* β-Si3N4(0001) with 6.0 surface NH2 and 6.0 surface NH species per square nanometre, reaction N-H* + Ta(NMe2)5 → N-Ta(NMe2)4* + HNMe2 (first ligand exchange), surface supercell of 1.50 nm²: r2SCAN+rVV10 new Ta-N bond length in the product 1.99 Å